Calculated properties

PBE0 gives orthorhombic GaAl2P3 in #44 (under an applied pressure of 4 GPa) a computed Eg^dir of 3.260 eV.